Simulation summary

VASP (PBEsol, Makov-Payne) predicts that Sr–V$_{O}$ pair (threefold O site) in HfO$_{2}$ at Δμ(O) = −3.9 eV has an optical trap depth E$_{opt}$ for the first electron of 1.95 eV, a defect correlation energy U of 0.812 eV and an E$_{b}$ of 1.79 eV.